Computed values

Be-doped (10^19.25 cm⁻³) BAs alloyed with 15% BP and grown at 900 °C with an anion share of 0.15
functional: HSE06 (33% exact exchange in cubic BN) defect energies in mass action
log10 p (cm^-3): 19.25
log10 of the solubility limit in cm⁻³: 18.98
solute supersaturation Δμ: 0.130 eV

Nb-doped (10^20.62 cm⁻³) WSe2 alloyed with 30% WS2 and grown at 950 °C with an anion share of 0.7
functional: r²SCAN
log10 p (cm^-3): 20.62
EA − EV: 0.0905 eV
solute supersaturation Δμ: -0.189 eV

tantalum-doped WS2 with a dopant concentration of 10^20.7 cm⁻³, grown at 1100 °C and anion share 0.6
functional: r²SCAN
log10 p (cm^-3): 20.70
solute supersaturation Δμ: -0.0937 eV

beryllium-doped GaAs with a dopant concentration of 10^18.3 cm⁻³, grown at 600 °C and anion share 0.5
functional: r²SCAN
log10 p (cm^-3): 18.30
solute supersaturation Δμ: -0.790 eV